Computed values

α-aluminum(III) oxide, cobalt dopant on an aluminum site (Co_Al), charge-state-specific ground-state geometry by hybrid DFT (HSE06) (remark: the supercell may bias an open shell's anisotropy; not checked against measurements) → slope of defect formation energy vs. (001) biaxial tensile strain, charge state +1, Fermi level at VBM 78 meV/%, ∂E_form/∂ε for [100] uniaxial loading with free lateral relaxation, tensile strain positive, charge +1, Fermi energy at the VBM 27 meV/%
free pair of neutral neon and cadmium atoms, lowest electronic state found, relative to the separated-atom limit by scalar-relativistic MP2 (remark: not checked against measurements) → V(r = 1.1 Å) 56.00 eV, V(r = 1.2 Å) 35.81 eV, V(r = 1.3 Å) 22.98 eV, V(r = 1.4 Å) 14.89 eV, V(r = 1.5 Å) 9.781 eV, V(r = 1.6 Å) 6.536 eV
the sixth transition state in the aqueous cleavage of the Si-N bond of Si(NH2)3-NH2 (a cluster model of silicon nitride) by water (helped by H2PO4⁻), 3 further explicit waters, etchant at 1 mol/L, associative path; at this point: Si-O breaks and H transfer by B3LYP-D4/C-PCM → internuclear distance of the scissile Si–N bond to the leaving group 1.973 Å, modulus of the imaginary frequency ω_i 101 1/cm
β-Si3N4(0001) surface terminated with 6.0 NH2 and 6.0 NH per nm², band of the rock of NH2 bonded to Si (7 modes per cell) at the reacting site before the step N-H* + MoCl5 → N-MoCl4* + HCl, slab model with a cell area of 1.5 nm² by r2SCAN+rVV10 (remark: not checked against measurements) → IR intensity per cell with the field normal to the surface 7.7 km/mol
interstitial oxygen in amorphous indium gallium zinc oxide (In:Ga:Zn = 2:3:1), E_F = E_CBM, μ_O = ½E(O2), peroxide site, bond lengths at q = 0: O(1)–Ga 1.94 Å, O(1)–In 2.12 Å, O(2)–Ga 2.00 Å, O(2)–In 2.61 Å by HSE06 (relaxed in HSE06) (remark: a learned potential made the glass; not checked against measurements, and a related check on crystals missed; one site in one model) → formation energy of the defect in the 0 charge state 1.14 eV
gaseous H3PO3, name: phosphonic acid by r2SCAN-D4//ωB97X-D3(BJ) (remark: not checked against measurements) → adiabatic ionisation energy 10.46 eV
an O vacancy with added 2 F near the interface of amorphous Al2O3 on amorphous In3GaZn2O8, 0.4 Å into the amorphous In3GaZn2O8 from interface 1 by DFT (r2SCAN) (remark: one site in one model; shallow levels aren't counted) → thermodynamically stable charge state for all Fermi levels in the gap of amorphous In3GaZn2O8 0.00 e
gaseous ZrCl3(OiPr)⁺, doublet, cation of: trichloro(isopropoxo)zirconium by ωB97X-D3(BJ) → Hirshfeld charge on Zr 0.76 e, Hirshfeld net atomic charge on each chlorine -0.09 e, Hirshfeld charge on the isopropoxide ligand 0.51 e, Hirshfeld atomic spin population of zirconium 0.01, Hirshfeld atomic spin population of each Cl 0.00, isopropoxide Hirshfeld spin population 0.96
gas-phase dissociative ionization e⁻ + SiH2MeCl → SiHMeCl + H⁺ + 2 e⁻ by CCSD(T)//ωB97X-D3(BJ) (remark: not checked against measurements) → thermodynamic energy threshold E_thr at 0 K 17.55 eV
a-In–Ga–Zn–O with cation ratio In:Ga:Zn = 5:1:6, O atom (bonded to 2 In and 2 Zn at 2.06 to 2.14 Å), pristine, quenched model 1 by DFT (r2SCAN) (remark: such values missed their lab check; a learned potential made the glass) → ¹⁷O QCC (C_Q) -2.81 MHz, quadrupole asymmetry parameter η 0.04
gaseous TaF4Cl, name: chlorotetrafluorotantalum by ωB97M-V//ωB97X-D3(BJ) → Ta 5d character of the excess-electron orbital in the relaxed anion 69 %, F 2p character of the excess-electron orbital in the relaxed anion 14 %, Cl 3p character of the excess-electron orbital in the relaxed anion 8 %, excess-electron orbital weight outside the occupied free-atom shells (relaxed anion) 10 %, √⟨r²⟩ of the excess-electron orbital at the anion's equilibrium structure 1.5 Å
Ga dangling bond (backed by two As and one O) with added H near the interface of Al2O3 on Ga-terminated GaAs(001), 0.7 Å into GaAs from interface 1 (cation-terminated top (001) face of GaAs, in contact with Al2O3) by hybrid DFT (HSE06) (remark: one site in one model; shallow levels aren't counted; a lower structure may be missing) → q (E_VBM ≤ E_F ≤ E_CBM, GaAs) 0.00 e
amorphous Ga2O3 (a-Ga2O3), O atom (bonded to 3 Ga; 3.17 Å from the defect) at interstitial H (charge -1; as a hydroxyl; nearest metals Ga at 2.4 Å, Ga at 2.7 Å, Ga at 3.6 Å, Ga at 3.7 Å and Ga at 3.7 Å) by LAK on r2SCAN geometries (remark: such values missed their lab check; a learned potential made the glass; metals trap two of the electrons, and in HSE06 such forms are almost never as stable as charge +1) → ¹⁷O QCC (C_Q) 4.93 MHz
solid Mo(C5H4tBu)2H2, molecular solid, P-1, 2 f.u. per primitive cell by r2SCAN-D4//rev-vdW-DF2 (remark: the same calculation in rev-vdW-DF2 missed its lab check on differences between like compounds) → static-lattice sublimation energy 107.1 kJ/mol, subl. enthalpy (298 K, ΔE_static − 2RT approximation) 102.1 kJ/mol, D4 term of the sublimation energy excluding zero-point and thermal effects 73.9 kJ/mol
the gas-phase dissociative ionization e⁻ + SiCl2(OH)2 → SiCl(OH)2⁺ + Cl + 2 e⁻ by r2SCAN-D4//ωB97X-D3(BJ) (remark: not checked against measurements) → thermodynamic energy threshold E_thr at 0 K 12.08 eV
amorphous MoO3 slab with a surface OH density of 4.1 per nm², modeling the native oxide on molybdenum, full inhibitor layer of pyridine (bound by pyridine → C5H4N* + H*), supercell area 1.46 nm², surface density 2.0 molecules per nm² by r2SCAN+rVV10 (remark: its electronic state is in doubt; not fully relaxed; one more molecule would fit; one patch of a glass that a learned potential made; sensitive to the site; some protons have moved; this layer may not form) → mean C–O bond distance between adsorbate and surface 1.28 Å, mean fragment charge (Bader) for the largest adsorbed piece of a molecule 1.38 e, change in the cell's dipole moment from the uninhibited surface (positive if its positive end points outward) 2.11 e Å
diamond cubic Si (Fd-3m), Ga on Si's site next to Zn on Si's site, charge 0, spin 1/2, about Cs symmetry, nucleus: Si with 3 Si at 2.32 to 2.36 Å and 1 Zn at 2.39 Å, with the most spin, mean of 2 alike by PBEsol on HSE06 geometries (remark: probably depends on the cell's size) → Voronoi spin population of the atom 0.084 electrons
the gas-phase reaction Ni(dmap)2 + H2O → Ni(OH)(dmap) + Hdmap, dmap: 1-dimethylamino-2-propoxo by transition-state theory on ωB97M-V//PBE0-D3(BJ) (remark: not checked against measurements; the saddle lies below the separated products; unsure, as CCSD(T) disagrees; a ground state's spin is unsure; spin-contaminated; the products need a change of spin; the barrier from the reactants' complex may be much higher) → log10 of the pseudo-first-order rate constant in s⁻¹ at 100 Pa of co-reactant and 200 °C -1.2, log10 of the pseudo-first-order rate constant in s⁻¹ at 100 Pa of co-reactant and 300 °C -0.5, log10 of the pseudo-first-order rate constant in s⁻¹ at 100 Pa of co-reactant and 400 °C -0.1
Mg-doped wurtzite ZnO with Mg on 33.3% of cation sites, single-domain (0001) epitaxial film, 0% biaxial strain, alloy modeled by one Zn32Mg16O48 SQS by r2SCAN+rVV10 (remark: not checked against measurements) → piezoelectric stress coefficient e33 1.45 C/m2, piezoelectric stress coefficient e31 -0.66 C/m2, piezoelectric stress coefficient e15 -0.49 C/m2, thin-film piezoelectric stress constant e31,f (clamped) -1.46 C/m2
process e⁻ + BH2(OH) → BH2 + OH⁻ (dissociative attachment, gas phase) by CCSD(T)//ωB97X-D3(BJ) (remark: not checked against measurements) → thermodynamic energy threshold E_thr at 0 K 4.69 eV
monoclinic (P21/c) ZrO2 with Y on 6.25% of the cation sites, compensating vacancies on 1.56% of the O sites and uncompensated vacancies on 1.56% of the O sites, stress-free, one quasi-random Zr30Y2O62 cell by DFT (r2SCAN) (remark: not checked against measurements) → energy above the polar orthorhombic phase (Pca2_1) -36.7 meV per formula unit
gaseous TiClBr⁻, quartet, anion of: bromochlorotitanium by ωB97X-D3(BJ) (remark: a ground state's spin is unsure; the ion may have a lower form) → Hirshfeld charge on Ti -0.11 e, Hirshfeld charge on Cl -0.44 e, Hirshfeld charge on Br -0.45 e, Hirshfeld atomic spin population of titanium 2.87, Hirshfeld atomic spin population of chlorine 0.06, Hirshfeld atomic spin population of bromine 0.07
the gas-phase reaction Ge(vinyl)4 → GeH(vinyl)3 + C2H2 by CCSD(T)//PBE0-D3(BJ) (remark: not checked against measurements) → ΔrH(298 K) 163.1 kJ/mol
Σ93 (825)[11-2] symmetric tilt grain boundary in fcc Al by DFT-PBEsol (remark: the same calculation in r2SCAN missed its lab check) → E_GB 0.525 J/m^2
bare W(110) slab, reaction CF3C2H4SH → C3H4F3S* + H* (by C-H scission), 1.13 nm² periodic slab model by optB88-vdW//r2SCAN+rVV10 (remark: r2SCAN+rVV10 missed its lab check on barriers) → activation barrier relative to the adsorbed state 0.75 eV, saddle-point energy relative to the isolated reactants -0.92 eV
gas-phase ion-pair formation e⁻ + WO2(OEt)2 → WO2(OEt)⁻ + OEt⁺ (rearranged) + e⁻ by PBE0-D3(BJ)//ωB97X-D3(BJ) (remark: not checked against measurements) → thermodynamic energy threshold E_thr at 0 K 8.98 eV
PtCl2(CO)2 + CH3OH → Pt(CH3O)Cl(CO)2 + HCl (gas-phase protonolysis) by transition-state theory with Eckart tunneling on r2SCAN-D4//ωB97X-D3(BJ) (remark: the same calculation in ωB97M-V missed its lab check on rates; one step's saddle wasn't found in DFT) → log₁₀ of the second-order rate constant (cm³ molecule⁻¹ s⁻¹) in the infinite-pressure limit at 100 °C -28.5, log₁₀ of the second-order rate constant (cm³ molecule⁻¹ s⁻¹) in the infinite-pressure limit at 200 °C -25.5, log₁₀ of the second-order rate constant (cm³ molecule⁻¹ s⁻¹) in the infinite-pressure limit at 300 °C -23.5, log₁₀ of the second-order rate constant (cm³ molecule⁻¹ s⁻¹) in the infinite-pressure limit at 400 °C -22.1
tetragonal PtCd (P4/mmm), monocrystalline with (111) top facet, current flow along [1-10], zero surface specularity by r2SCAN + a Boltzmann size-effect model (remark: not checked against measurements; its bulk resistivity comes from a calculation that missed its lab check) → thin-film resistivity at 295 K and 5 nm thickness 13.6 uOhm cm, thin-film resistivity at 295 K and 10 nm thickness 9.49 uOhm cm, thin-film resistivity at 295 K and 20 nm thickness 7.12 uOhm cm
hexagonal elemental ruthenium (Ru) (P63/mmc), exchange of a solute W atom with a neighboring Ru vacancy, jump distance 2.7 Å, fractional displacement (1, 1, 0) by PBEsol + a wind-force scattering model (remark: the same calculation in r2SCAN missed its lab check; its sign is often wrong in transition metals) → electron-wind coefficient K = Z*_wind ρ for current along the jump (negative for a push along the electron flow) 145 uOhm cm
(V, N)-codoped HfO2 in the antipolar Pbca structure (12.5% cation and 6.25% anion substitution, respectively), cell and ions relaxed to zero stress, single Hf28V4O60N4 SQS cell by DFT-PBEsol (remark: not checked against measurements) → smallest pseudocubic lattice constant 4.951 Å, intermediate axis length of the pseudocubic unit cell 5.023 Å, maximum pseudocubic lattice parameter 5.180 Å
Mg_Ir in Ir(111) (site depth 4.4 Å) by BEEF-vdW on rescaled rev-vdW-DF2 geometries (remark: the same calculation in rev-vdW-DF2 missed its lab check on pure metals) → ΔE_sub (Mg from Mg(s), Ir to Ir(s)) -0.48 eV
self-standing TiO2(100) film of 6 cationic layers derived from the bulk brookite structure, both surfaces with 1 × (2 F in place of one O) per 28 Å² cell each, indexed to a 9.2 Å × 5.4 Å × 5.1 Å cell by r2SCAN+rVV10 (remark: not checked against measurements) → mean bond length of surface oxygen with 3 cation neighbours 1.95 Å, average Bader charge on surface O atoms bonded to 3 cations -1.15 e